Computed values

* smithsonite (zinc carbonate) (R-3c, rhombohedral), (11-20) in-plane biaxial strain of -1%: HSE06 calculated E_g^dir 6.835 eV
* ordered Cd0.4Hg0.4Zn0.2S (I-4m2, tetragonal): vdW-DF-cx calculated E_g^dir 0.603 eV
* scheelite-type BaMoO4 (I41/a), +2.4% uniaxial strain along [100], other dimensions held: DD-r2SCANH calculated E_g^dir 7.043 eV; vs lab value: unstrained BaMoO4 (scheelite, I41/a): optical gap = 4.5 eV (powder, ball-milled 5 h at 500 rpm, crystallite size 24 nm, UV-Vis absorption)
* ScYO2H2 (P-4m2, tetragonal): DD-RSH-CAM calculated E_g^dir 5.763 eV
* ordered Sc0.75Ga0.25N (Cmmm, orthorhombic), -1.5% (010) biaxial strain, out-of-plane dimension fixed: HSE06 calculated E_g^dir 1.537 eV
* ordered Cd0.4Zn0.6S0.4Se0.6 (Imm2, orthorhombic), (001) in-plane biaxial strain of +1%: RS-DDH calculated E_g^dir 2.111 eV
* germylrubidium (R3m, rhombohedral), in the CsGeH3 lattice: HSE06 calculated E_g^dir 2.764 eV
* AgBa2TlI6 (R3): HISS calculated E_g^dir 4.212 eV